Within r2SCAN meta-GGA, a sheet of zirconium silicon telluride (+3% uniaxial strain along a shortest lattice vector, other dimensions held) is found to have a lowest optical phonon at the zone centre (negative if imaginary) of 62.94 cm⁻¹. Within PET-OMat-S (machine-learned potential), Ru2SiGe (space group P2_1) is found to have a lowest optical phonon at the zone centre (negative if imaginary) of 122.3 cm⁻¹. Within PET-OMat-S (machine-learned potential), HfCo2P2 (space group P-3m1) is found to have a lowest optical phonon at the zone centre (negative if imaginary) of 142.1 cm⁻¹. UCoGa5 (space group P4/mmm) was studied in PET-OMat-S (machine-learned potential), where its lowest optical phonon at the zone centre (negative if imaginary) equals 97.83 cm⁻¹. Within PET-OMat-S (machine-learned potential), HfMo3C2N2 (space group C2/m) is found to have a lowest optical phonon at the zone centre (negative if imaginary) of 113.0 cm⁻¹. Within rVV10, SbS2H (space group R3m) is found to have a lowest optical phonon at the zone centre (negative if imaginary) of -173.8 cm⁻¹. Mo2Co3Pt2Ni (space group I-4m2) was studied in PET-OMat-S (machine-learned potential), where its lowest optical phonon at the zone centre (negative if imaginary) equals 93.35 cm⁻¹. germanium (space group C2/m) was studied in GFN1-xTB (tight binding), where its lowest optical phonon at the zone centre (negative if imaginary) equals 46.48 cm⁻¹. NbCo3B2 (space group P6/mmm) was studied in HSE12s, where its lowest optical phonon at the zone centre (negative if imaginary) equals 125.0 cm⁻¹. Within DFT (PBEsol), Ca2YO3 (space group P-3m1) is found to have a lowest optical phonon at the zone centre (negative if imaginary) of 145.5 cm⁻¹. Within PET-OMat-S (machine-learned potential), Ti3Mg5 (space group Pmmm) is found to have a lowest optical phonon at the zone centre (negative if imaginary) of 128.6 cm⁻¹. Sn3SSeTe (space group Cm) was studied in DFT (PBEsol), where its lowest optical phonon at the zone centre (negative if imaginary) equals 30.57 cm⁻¹. Within r²SCAN+D3(BJ), C10H4Br2N4S4 (space group P2_1/c) is found to have a lowest optical phonon at the zone centre (negative if imaginary) of 30.21 cm⁻¹. Ni4BSi (space group P4/mmm) was studied in DFT (PBEsol), where its lowest optical phonon at the zone centre (negative if imaginary) equals 153.2 cm⁻¹. La2Pd2Cu (space group C2/m) was studied in PET-MAD-S 1.6 (machine-learned potential), where its lowest optical phonon at the zone centre (negative if imaginary) equals 26.30 cm⁻¹. Within MACE-MPA-0 (machine-learned potential), Mn4Fe3Al (space group Immm) is found to have a lowest optical phonon at the zone centre (negative if imaginary) of 126.7 cm⁻¹.